DFT results

1. bare Ru(0001) versus amorphous SiO2 with 4.1 OH per nm², initial uptake of bis(ethylcyclopentadienyl)ruthenium after the inhibitor 2,2,6,6-tetramethyl-3,5-heptanedione (enol) (100 Pa; a layer with a one-molecule gap in each cell wherever it stays), precursor at 10 Pa: transition-state theory on r²SCAN+rVV10 (no better than guessing on published processes) (remark: this method missed its lab check on sticking probabilities; first steps on ideal surfaces, not a film's selectivity; one patch of a glass that a learned potential made; the limits are for a further step that takes 1 s or no time; the slab has a lower form; this approach missed its lab check on selectivity; uptake on Ru(0001) is rough; uptake on SiO2 may be too low) lower limit of log10 of the uptake rate on Ru(0001) over that on SiO2 (250 °C) 11.1, lower limit of log10 of the uptake rate on Ru(0001) over that on SiO2 (350 °C) 9.9, upper limit of log10 of the uptake rate on Ru(0001) over that on SiO2 (250 °C) 15.6, upper limit of log10 of the uptake rate on Ru(0001) over that on SiO2 (350 °C) 15.8